crystal & symmetry & case & method & result \\
\hline
Cd2Zn2TeSe3 & C2, No. 5 & Au_{Cd} & the study of a defect (r2SCAN+rVV10, against HSE06's band edges, with one trapped carrier's self-interaction removed) & ΔH_f of the defect at E_F = E_VBM + E_g/2 in its most favorable growth limit 1.14 eV; E_form (lowest-energy defect site, midgap E_F, growth conditions favouring the defect) 1.14 eV \\
Tm2S3 & P21/m & Cd on Tm's site & the study of a defect (r2SCAN, against HSE06's band edges, with one trapped carrier's self-interaction removed) & ΔH_f of the defect at E_F = E_VBM + E_g/2 in its most favorable growth limit 0.71 eV \\
Cu2Nb8O21 & C2/m, No. 12 & Cl_{i} & the study of a defect (r2SCAN, against HSE06's band edges, with one trapped carrier's self-interaction removed) & ΔH_f of the defect at E_F = E_VBM + E_g/2 in its most favorable growth limit 3.76 eV; ΔE_f of the interstitial (E_F at mid-gap, μ of the pure element) 2.56 eV \\
HoSeBr & Pmmn, No. 59 & H_{i} & the study of a defect (r2SCAN+rVV10, against HSE06's band edges) & ΔH_f of the defect at E_F = E_VBM + E_g/2 in its most favorable growth limit 1.81 eV \\